Simulation summary

[HSE] missing N atom near the interface of a Si2N2O film on Si(001), 2.4 Å deep in the a-Si2N2O layer measured from interface 1, bonded to 3 Si (remark: one site in one model; one charge is only metastable; the defect moves or rebonds away from this site; this method missed its lab check): +1/-1 trap level above the valence band edge of amorphous Si2N2O = 2.82 eV, (+1/-1) charge transition level below the CBM of amorphous Si2N2O = 2.19 eV